{"formula": "monoclinic Gd2O3", "sg": "C2/m", "case": "(100) surface, ending in O over Gd, from the bulk band edges", "xc": "r2SCAN", "valence band maximum below the vacuum level [eV]": 5.32}